Fe8NbTi3 (space group R3m) / DFT-r2SCAN / magnetization M: 1.18 Bohr magnetons per atom
CuBr3 (space group P-1) / r²SCAN+rVV10 / formation energy per atom: -0.25 eV atom⁻¹